First-principles data

sapphire (aluminium oxide), Si_Al–C_O center, charge -1, atom: Si with 1 C at 1.72 Å and 5 O at 1.80 to 2.06 Å, part of the defect | PBEsol ΔSCF on r2SCAN geometries (remark: such values missed their lab check; the frozen core may make Si's shifts 10 to 20% too large) | Si 2p XPS chemical shift vs. Si on the Al site (q = +1) -2.35 eV
TiTaN2 (space group I4_1/amd, #141), Cu_Ta center, alloy with ordered site occupancies | PBEsol on r2SCAN geometries (remark: not checked against measurements) | dissolution energy of Cu with elemental bulk Cu and Ta as reference states 2.98 eV
dissociation of adsorbed CH3CH into CH2CH* and H* on Si-terminated t-WSi2(112) (tetragonal) | r2SCAN+rVV10//rev-vdW-DF2 (remark: the same calculation in rev-vdW-DF2 missed its lab check; the surface itself rearranges) | activation barrier relative to the adsorbed reactant 1.15 eV
the aqueous oxidation of the Ge-Ge bond of Ge(GeH3)3-GeH3 (a cluster model of germanium) by HO2⁻, 3 further explicit waters, etchant at 1 mol/L, multistep oxidation | B3LYP-D4/C-PCM (remark: this method missed its lab check; ωB97M-V's barriers for Ge and SiGe are far above those from measured etch rates) | rise in G at 25 °C evaluated between the same two points as the ωB97M-V barrier 110.9 kJ mol⁻¹
β-Si3N4 (space group P63/m), Au on Si's site, charge -2, spin 1/2, about C1 symmetry, nucleus: N with 2 Si at 1.65 Å and 1 Au at 2.06 Å, 2.06 Å from the atom with the most spin | r2SCAN on HSE06 geometries | C_Q(¹⁴N) -1.20 MHz | spin density integrated over the atom's Voronoi cell 0.067 electrons
initially bare Cu(110), after adsorbing 11.2 N per nm², reaction 1/2 N2(g) → N(surface), 0.72 nm² cell | rev-vdW-DF2//r2SCAN+rVV10 (remark: r2SCAN+rVV10 missed its lab check; a rebuilt layer, which a real surface needn't reach) | average reaction energy from zero to this coverage 0.73 eV | mean energy change of the reaction on going from 8.4 nm⁻² to this coverage 1.14 eV
CH4 adsorbed at the hydroxylated (111) facet of bixbyite-structured In2O3 bearing 3.4 bridging OH groups per nm², non-dissociative adsorption, θ = 0.56 nm⁻² | rev-vdW-DF2//r2SCAN+rVV10 (remark: not checked against measurements) | adsorption energy E_ads (negative = exothermic) -0.21 eV
loss of H⁻ from gaseous OsH⁻ leaving a neutral Os atom | ωB97M-V//ωB97X-D3(BJ) (remark: not checked against measurements; a ground state's spin is unsure) | ΔE of dissociation at 0 K 2.58 eV
Al on Zr's site in a stack of orthorhombic Hf0.5Zr0.5O2 between TiN(111) electrodes with 5.6 more O per nm², 5.4 Å from the electrode's outer plane at interface 1, in the orthorhombic Hf0.5Zr0.5O2, at a site bonded to 7 O, 6.3×10¹³ per cm² | r2SCAN meta-GGA (remark: one site in one model; not checked against measurements) | E_form at the electrode's E_F, chemical potentials from fcc Al and hcp Zr 1.31 eV
a-TiO2 with a surface OH coverage of 4.1 per nm², MoO2Cl2 adsorbed on a full inhibitor layer of butylphosphonic acid (bound by BuPO3H2 + OH* → PC4H10O3* + H2O; 3.4 per nm²), in-plane cell area 1.46 nm² | transition-state theory on r2SCAN+rVV10 (remark: not checked against measurements; one patch of a glass that a learned potential made; with estimated vibrations) | activation energy for molecular desorption from the Arrhenius equation at 400 °C 0.65 eV | lg(A/s⁻¹) for desorption of the undissociated molecule, T = 400 °C 17.9 | log10[k_des,mol (s⁻¹)] at 250 °C 11.6 | log10[k_des,mol (s⁻¹)] at 400 °C 13.0
diffusion of the pair of substitutional As and a vacancy on Si sites along the Σ7 (321)[-111] symmetric tilt grain boundary in diamond-cubic Si, charge 0 | r2SCAN meta-GGA (remark: not checked against measurements) | segregation energy with respect to the identical defect in bulk silicon (negative = favourable) -2.44 eV
elementary step cyclo[CH(O)CHCHCHCHCH]* → cyclo[CCHCH(O)CHCHCH]* + H* on the Ir(211) surface | r2SCAN+rVV10//rev-vdW-DF2 (remark: not checked against measurements) | surface reaction energy ΔE, each adsorbate in its own cell 0.22 eV
the gas-phase reaction Al(CH3CH(CH2)CH3)2Br → Al(CH3CH(CH2)CH3)2 + Br | optB88-vdW//PBE0-D3(BJ) (remark: not checked against measurements) | molar enthalpy of reaction at 298 K 427.6 kJ mol⁻¹
low quartz (silicon dioxide), P_Si–Ga_Si center, charge -1, spin 1/2, about C1 symmetry, nucleus: O with 1 Si at 1.61 Å and 1 P at 1.69 Å, 1.69 Å from the atom with the most spin | PBEsol on HSE06 geometries (remark: this charge is never the stable one) | isotropic ¹⁷O hyperfine constant A_iso -144 MHz | anisotropic ¹⁷O hyperfine coupling constant b (A∥ = a + 2b) -26.5 MHz | ¹⁷O C_Q -5.72 MHz | spin density integrated over the atom's Voronoi cell 0.173 electrons
amorphous In-Ga-Zn-O (In:Ga:Zn = 1:1:2), Zn atom (with a share of the trapped electrons; neighbours O at 1.94 and 2.01 Å; nearest metal Zn at 2.50 Å; 3.21 Å from the defect) at an O vacancy holding one H (charge -1; as H on metal; the missing O was bonded to 1 Ga and 2 Zn; nearest metals Ga at 1.8 Å, Zn at 2.0 Å, Zn at 2.6 Å, Zn at 3.2 Å and Zn at 3.7 Å) | r2SCAN meta-GGA (remark: not checked against measurements; a learned potential made the glass; it may ionize in a larger cell; metals trap two of the electrons, and in HSE06 such forms are almost never as stable as charge +1; includes a lasting rearrangement of the glass; without the cell's charged background, about 0.2 eV higher per unit of positive charge; with the core hole its sign may differ) | initial-state contribution to the Zn 1s binding energy shift from the average over Zn atoms in the defect-free film 0.89 eV | initial-state Zn 1s core-level binding energy shift relative to the same atom in the defect-free structure 0.54 eV
amorphous In-Ga-Zn-O (In:Ga:Zn = 4:2:3), Zn atom (bonded to 5 O at 1.94 to 2.42 Å), quenched sample no. 2, free of defects | r2SCAN with semicore states (remark: such values missed their lab check; a learned potential made the glass; the sign means little, as η is near 1) | electric quadrupole interaction constant C_Q(⁶⁷Zn) -17.6 MHz
the reaction cyclo[CCHCHCHCHCH]* → cyclo[CCHCHCCHCH]* + H* on W(110) | optB88-vdW//rev-vdW-DF2 (remark: not checked against measurements) | surface reaction energy ΔE, each adsorbate in its own cell 0.03 eV
Ru(cyclo[C(CH2CH2)CHCHCHCHCH])(chd)* → Ru(chd)* + cyclo[C(CH2CH2)CHCHCHCHCH]* on Ru(10-15), chd: 1,3-cyclohexadiene | harmonic transition-state theory on optB88-vdW//rev-vdW-DF2 (remark: the same calculation in rev-vdW-DF2 missed its lab check on barriers; no saddle, and the path may rise further) | log10 of the site-normalized backward rate constant in s⁻¹ at unit coverages, 300 °C 3.8
non-crystalline SiCN hydrogenated to 21 at.% H (cell formula Si46N32C26H28), one Ar atom, at the bottleneck of one simulation cell, in a ring of 11 Si, 5 C and 6 N atoms, centered 1.69 Å from the nearest atom of the unperturbed glass, shortest contact Ar–H 2.24 Å | r2SCAN+rVV10 (remark: the glass is a bond-switching model) | diffusion jump length λ 4.8 Å | maximum net displacement of a glass atom in the jump over the barrier 0.2 Å | energy barrier for that single jump from its higher-energy side at coarser settings 0.75 eV | diffusion barrier of that individual hop from its more stable site, with coarser settings 0.85 eV
amorphous In-Ga-Zn-O (In:Ga:Zn = 2:2:1), O atom (bonded to 4 In at 2.09 to 2.39 Å), quenched sample no. 7, free of defects | HSE06 on r2SCAN geometries (remark: such values missed their lab check; a learned potential made the glass) | ¹⁷O quadrupolar coupling constant C_Q -1.14 MHz
atomic H adsorbed on Al-terminated θ-CuAl2(001) precovered with 8.2 CH3 per nm², slab cell with a surface area of 1.46 nm² | rev-vdW-DF2 | net adsorbate charge (Bader partitioning of the electron density) -0.85 e | change in surface work function after adsorption 0.07 eV | highest-frequency harmonic mode of the adsorbate 1705 cm⁻¹
low-density a-InGaZnO4 model with ρ = 5.24 g·cm⁻³, O atom (bonded to 2 Ga and 1 Zn at 1.82 to 2.03 Å), quenched sample no. 3, free of defects | LAK on r2SCAN geometries (remark: such values missed their lab check; a learned potential made the glass) | ¹⁷O quadrupolar coupling constant C_Q 3.75 MHz
wurtzite GaN with B on 4.17% of the cation sites, stress-free, one quasi-random Ga46B2N48 cell, lowest unconstrained path found for polarization reversal in 48 formula units | r2SCAN+rVV10 (remark: not checked against measurements) | polarization switching barrier 114.8 meV per formula unit
4H-silicon carbide, Ag_i center, at the chemical-potential limit giving the lowest formation energy, Δμ(Ag) = 0 eV (elemental reference) | r2SCAN with HSE06 band edges + a hydrogenic model with r2SCAN's band mass (remark: a lower state may be missing; not checked against measurements) | charge-state 0 formation energy (E_F at the VB maximum) 11.30 eV